Task: estimate the HSE06 + spin-orbit coupling result for the interface of ZnS$_{0.0625}$Se$_{0.0625}$Te$_{0.875}$ with Zn$_{0.375}$Cd$_{0.625}$S$_{0.375}$Te$_{0.625}$, strained to Hg$_{0.1875}$Cd$_{0.8125}$Se (110).
Answer: electron barrier from the first layer into the second -0.586 eV, hole barrier from the first layer into the second 0.249 eV, calculated first layer's gap 1.695 eV and calculated second layer's gap 1.358 eV

Task: estimate the HSE06 + spin-orbit coupling result for the interface of In$_{0.5625}$Al$_{0.4375}$As$_{0.25}$P$_{0.75}$ with gallium arsenide, strained to GaAs (001).
Answer: electron barrier from the first layer into the second -0.240 eV, hole barrier from the first layer into the second -0.505 eV, calculated first layer's gap 2.049 eV and calculated second layer's gap 1.304 eV

Task: estimate the a dielectric-dependent hybrid + spin-orbit coupling result for the interface of β-Ga$_{2}$O$_{3}$ with β-Al$_{0.75}$In$_{0.5}$Ga$_{0.75}$O$_{3}$, strained to β-Al$_{0.75}$In$_{0.5}$Ga$_{0.75}$O$_{3}$ (010).
Answer: electron barrier from the first layer into the second 0.065 eV, calculated first layer's gap 4.866 eV and calculated second layer's gap 4.952 eV

Task: estimate the HSE06 + spin-orbit coupling result for the interface of InGaP (18.75% In) with InAlP (43.75% In), strained to GaAs (110).
Answer: electron barrier from the first layer into the second -0.113 eV, hole barrier from the first layer into the second 0.398 eV, calculated first layer's gap 1.911 eV and calculated second layer's gap 2.196 eV

Q: What does HSE06 + spin-orbit coupling give for the interface of germanium with Si$_{0.25}$Ge$_{0.71875}$Sn$_{0.03125}$, strained to Ge (001)?
A: The electron barrier from the first layer into the second is -0.029 eV, the hole barrier from the first layer into the second is 0.122 eV, the calculated first layer's gap is 0.716 eV and the calculated second layer's gap is 0.809 eV.

Q: What does a dielectric-dependent hybrid + spin-orbit coupling give for the interface of LaGa$_{0.5}$Lu$_{0.5}$O$_{3}$ with Ca$_{0.5}$Pb$_{0.5}$ZrO$_{3}$, strained to LaInO$_{3}$ (001) (remark: this method failed a lab check: barrier for electrons)?
A: The electron barrier from the first layer into the second is -1.389 eV.

Q: What does a dielectric-dependent hybrid + spin-orbit coupling give for KNbO3/BaZr0.5Ge0.5O3 on KNbO3(001) (remark: this method failed a lab check: barrier for electrons)?
A: The electron barrier from the first layer into the second is 3.009 eV.

Task: estimate the HSE06 + spin-orbit coupling result for the interface of InAlAs (25% In) with InGaAs (56.25% In), strained to InP (001).
Answer: electron barrier from the first layer into the second -0.816 eV, hole barrier from the first layer into the second -0.336 eV, calculated first layer's gap 1.753 eV and calculated second layer's gap 0.601 eV